First-principles data

compound & space group & functional & result \\
\hline
Cu3NiSe4 & P-43m & r2SCAN meta-GGA & shortest Cu–Se distance 2.37 Å; shortest Ni–Se distance 2.37 Å \\
intermetallic Sc$_{2}$Al$_{3}$ & Fdd2 & r2SCAN meta-GGA & shortest Al–Al bond length 2.66 Å; shortest Sc–Al distance 2.91 Å \\
yttrium nickel sulfide (Y$_{6}$Ni$_{2}$S) & P2$_{1}$/c & r2SCAN meta-GGA & shortest Y–S distance 2.67 Å; shortest Y–Ni distance 2.74 Å \\
Pd8Sn2Se & C2/m & r2SCAN meta-GGA & shortest Pd–Se distance 2.42 Å; shortest Pd–Sn distance 2.72 Å \\
LaPd4Al & Cmmm & r2SCAN meta-GGA & shortest Pd–Al distance 2.60 Å; shortest La–Pd distance 2.97 Å \\
Cs$_{5}$AgO$_{2}$Te & P4/mmm & r2SCAN+rVV10 & shortest Ag–O distance 2.01 Å; shortest Cs–O distance 2.91 Å; shortest Cs–Te distance 3.94 Å \\
barium rhodium oxide (Ba$_{2}$RhO$_{4}$) & I4/mmm & r2SCAN meta-GGA & shortest Rh–O distance 2.00 Å; shortest Ba–O distance 2.69 Å \\
indium sulfide (InS) & R3m & r2SCAN meta-GGA & shortest In–S distance 2.58 Å \\
intermetallic NbMnNi$_{14}$ & P4/mmm & r2SCAN meta-GGA & shortest Ni–Ni bond length 2.45 Å; shortest Mn–Ni distance 2.51 Å; shortest Nb–Ni distance 2.51 Å \\
Zr3AuAl3Ge2 & P-62m & r2SCAN meta-GGA & shortest Au–Al distance 2.61 Å; shortest Al–Ge distance 2.63 Å; shortest Zr–Au distance 2.78 Å \\
CaScPd2As2 & P63/mmc & r2SCAN meta-GGA & shortest Pd–As distance 2.51 Å; shortest Sc–Pd distance 2.83 Å; shortest Ca–As distance 3.13 Å \\
Nb10Ge6B & P-31m & r2SCAN meta-GGA & shortest Nb–B distance 2.29 Å; shortest Nb–Ge distance 2.66 Å; shortest Nb–Nb bond length 2.66 Å \\